Simulation summary

| compound | system | method | remark | average defect-induced change in the initial-state O 1s binding energy of the same atoms [eV] |
|---|---|---|---|---|
| a-InGaZnO₄ (cooling rate 3 K/ps) | 12 O atoms (those within 4 Å of the defect) at an O vacancy (charge 0; the missing O was bonded to 1 Ga and 2 Zn; nearest metals Ga at 1.4 Å, Zn at 1.8 Å, Zn at 1.9 Å, Ga at 2.9 Å and Ga at 3.0 Å) | r²SCAN | not checked against measurements; a learned potential made the glass | -0.10 |
| amorphous In-Ga-Zn oxide (In:Ga:Zn = 2:3:1) | 11 non-hydroxyl O atoms (those within 4 Å of the defect) at interstitial H (charge -1; as a hydroxyl; nearest metals Ga at 2.5 Å, Ga at 2.6 Å, Ga at 2.6 Å, In at 2.9 Å and In at 2.9 Å) | r²SCAN | not checked against measurements; a learned potential made the glass; it may ionize in a larger cell; metals trap two of the electrons, and in HSE06 such forms are almost never as stable as charge +1; without the cell's charged background, about 0.2 eV higher per unit of positive charge | -0.13 |